Computed values

When FeInRb₂F₆ (Fm3̄m) is calculated with PBE+U, the volume is 19 Å³/atom.
We ran optB88-vdW on CuRb₂SbCl₆ (Fm3̄m) and found that its mean electron effective mass is 0.36 m_e.
When TaSi5C6 (P3m1) is calculated with r2SCAN, the formation energy is -0.2 eV/atom.
We ran PBE on AuNa₂P (Cmcm) (uniaxially strained by +0.5% along [001]) and found that its lowest optical phonon at the zone centre (negative if imaginary) is 24.68 cm⁻¹.